Computed values

Calculations on ordered MgS₀.₅Te₀.₅ (I-42d, #122) with HSE06 hybrid DFT yield a calculated band gap of 3.4 eV.
With MACE-MPA-0 (machine-learned potential), we obtain for Cd6SSe4Te (P3m1) a shear modulus (Hill average) of 13.43 GPa, a Young's modulus (Hill average) of 36.16 GPa, an elastic constant C11 of 57.61 GPa, an elastic constant C12 of 32.82 GPa, an elastic constant C13 of 26.13 GPa and an elastic constant C33 of 68.52 GPa.
With r2SCAN meta-GGA, we obtain for TiAgGa (P63/mmc) (+0.5% biaxial strain in the (0001) plane) a volume of 16 Å³ per atom.
With BEEF-vdW, we obtain for Fe3CoPtNi5 (Pm) a magnetic moment of 1.3 μB per atom.
Calculations on Hg2Zn3STe4 (R3m) with HSE06 hybrid DFT yield a calculated band gap of 0.5 eV.
With r2SCAN meta-GGA, we obtain for Tl₂TeCl₄I₂ (I4/m, #87) a lowest optical phonon at the zone centre (negative if imaginary) of 23.01 cm⁻¹.
Calculations on Zn₆FeIr (Pmm2, #25) with r2SCAN meta-GGA (remark: not the ground state) yield a magnetic moment of 0.3 μB per atom.
With r2SCAN meta-GGA, we obtain for Cr₅CsTe₈ (C2/m, #12) (under 0.5 GPa) a magnetic moment of 1.1 μB per atom.
Calculations on SnInSb (P6₃mc, #186) with MACE-MPA-0 (machine-learned potential) yield an elastic constant C44 of 20.77 GPa, a Poisson's ratio (Hill average) of 0.287, a longitudinal speed of sound in a polycrystal of 2.637 km/s, a transverse speed of sound in a polycrystal of 1.442 km/s and an elastic Debye temperature of 152.6 K.
With GFN1-xTB (tight binding), we obtain for Ga8P7Sb (I-42m) (-0.8% biaxial strain in the (001) plane) an energy relative to the unstrained cell of 0.958 meV/atom and a mean in-plane stress, positive in tension of -0.837 GPa.
With SevenNet-0 (machine-learned potential), we obtain for TiFe2Ga (Fm-3m) (remark: doubtful: the cell is unstable against strain in DFT) a shear modulus (Hill average) of 44.30 GPa, a Young's modulus (Hill average) of 122.3 GPa, an elastic constant C11 of 221.0 GPa, an elastic constant C12 of 146.3 GPa, an elastic constant C44 of 49.69 GPa and a Poisson's ratio (Hill average) of 0.381.
Calculations on ordered In₀.₆Al₀.₄P (R3m, #160) with r2SCAN meta-GGA yield an electron effective mass of 0.37 electron masses.
With HSE03, we obtain for AuSr₂O₂I (R-3m, #166) a calculated band gap of 3.4 eV.
Calculations on PtNiGe2 (Pm) with DFT (PBEsol) yield a density of states within about 0.4 eV of the Fermi level of 0.313 states/eV per atom.
With DFT (PBEsol), we obtain for pyrite-type IrO₂ (biaxially strained by -3% in the (001) plane) a density of states within about 0.4 eV of the Fermi level of 0.604 states/eV per atom, an energy relative to the unstrained cell of 28.22 meV/atom and a mean in-plane stress, positive in tension of -15.38 GPa.
With rVV10, we obtain for C₂H₆Cd (P2₁/c, #14) an electron effective mass of 0.76 electron masses.